First-principles data

half-Heusler TiPtGe (F-43m) (+2% uniaxial strain along [111]) was studied in WC, where its calculated E_g (direct) equals 1.692 eV.

ZnIn2SiN4 (I-42m) was studied in evGW0@PBEsol, where its calculated E_g (direct) equals 2.179 eV.

Within HISS, CdPtSn2O6 (Cmmm) (at 6 GPa) (remark: doubtful) is found to have a calculated E_g (direct) of 2.784 eV.

NaGeAs (P63mc) was studied in hybrid DFT (HSE06), where its calculated E_g (direct) equals 1.285 eV.